DFT results

formula; functional; remark; result; lab value
interface between Au(111) and rock salt-structured BaO(110); r2SCAN+rVV10; this method failed a lab check: a work of adhesion's change between two substrates; "work of separation 0.97 J/m²; work of adhesion (at most twice the metal's surface energy) 0.97 J/m²; contact angle 102 degrees"; -
orthorhombic Cu2HgSiSe4(010)/rhombohedral Bi2Te3(0001); r2SCAN+rVV10; -; "work of separation 0.25 J/m²; shortest distance across 3.56 Å; interface dipole 0.00 eV"; -
IrTe2/AlGaN2(0001) contact; r2SCAN; -; interface energy 1.37 J/m²; -
cubic RbCaF3(100)/tetragonal Li2CN2(213); r2SCAN+rVV10; -; "work of separation 0.62 J/m²; shortest distance across 1.86 Å; interface dipole -2.07 eV"; -
tetragonal Pt2Si(101)/orthorhombic YF3(101); r2SCAN+rVV10; this method failed a lab check: work of separation; work of separation 0.45 J/m²; -
Pnma TiSi(001) on C2/m Ga2O3(100); r2SCAN+rVV10 with HSE06 band edges; this method failed a lab check: a barrier's change between two metals on one substrate; "electron barrier 0.08 eV; hole barrier 4.09 eV"; -
I-42d ZnGeAs2(100) on P-4m2 Ga2AsP(001) [zincblende (100)], fit 3; r2SCAN+rVV10; not checked against measurements; "valence offset (film less substrate) 0.30 eV; conduction offset (film less substrate) -0.50 eV"; -
Nb/InP(001) contact; r2SCAN; -; interface energy -0.58 J/m²; -
interface between Au(111) and SiC(10−10) (4H type); r2SCAN+rVV10; this method failed its lab check; "work of separation 2.45 J/m²; work of adhesion (at most twice the metal's surface energy) 2.45 J/m²; contact angle 0 degrees"; Au on SiC: work of adhesion = 0.26 J/m² (1423 K, liquid metal)
CuAu(101) on ZrO2(101) (tetragonal zirconia structure); r2SCAN+rVV10 with HSE06 band edges; -; electron barrier 1.76 eV; -
I41/amd HfSiO4(110) on P42/mnm NiF2(100); r2SCAN+rVV10 with HSE06 band edges; -; "valence offset (film less substrate) 0.16 eV; conduction offset (film less substrate) 1.46 eV"; -
cubic Lu2Ti2O7(110)/cubic Tl2PtCl6(110); r2SCAN+rVV10; -; "work of separation 0.59 J/m²; shortest distance across 2.80 Å; interface dipole -0.72 eV"; -
Pm-3n W(110) on P-4m2 CdZnTe2(112) [zincblende (110)]; r2SCAN+rVV10 with HSE06 band edges; this method failed a lab check: a barrier's change between two metals on one substrate; "electron barrier 0.69 eV; hole barrier 0.84 eV"; -
Sb2Te3 bilayer; r2SCAN+rVV10; this method failed a lab check: work of separation; work of separation 0.323 J/m²; -
junction between PbTi0.25Hf0.75O3 and LaScO3, coherently strained to (001)-oriented PbTi0.25Hf0.75O3; a dielectric-dependent hybrid + SOC; this method failed a lab check: barrier for electrons; electron barrier from the first layer into the second 1.975 eV; -
cubic BAs(110) on monoclinic V2O5(001); r2SCAN+rVV10 with HSE06 band edges; -; "valence offset (film less substrate) 2.16 eV; conduction offset (film less substrate) 1.08 eV"; -